DFT results

formula, space group, system, functional, volume per atom [Å3/atom]
AsO₁₀SbTa₂, "Pm, No. 6", at 10 gigapascals, r2SCAN meta-GGA, 12.5